Simulation summary

When a shorted capacitor of wurtzite Al0.67Sc0.33N (0001) between Pt(111) electrodes (8 cation planes thick, ordered alloy with zigzag chains of the rarer cation, fcc Pt strained to fit the film, abrupt single-domain model, polarized from bottom to top, with one added H atom in the layer of cation plane 2 from the bottom, one per 55 Å², neutral cell) is calculated with PBEsol on r2SCAN+rVV10 geometries (remark: not checked against measurements), the formation energy of the added H (relative to H2 at 0 K, uncorrected) is 0.17 eV.